DFT results

Er3FeGe3 (space group Cmcm) / DFT (r2SCAN) / average net Bader charge per Er atom: 1.46 e / average net Bader charge per Fe atom: -0.25 e / average net Bader charge per Ge atom: -1.38 e
MgNiSi<sub>2</sub> (space group P2<sub>1</sub>/m) / DFT (r2SCAN) / formation energy per atom: -0.30 eV/atom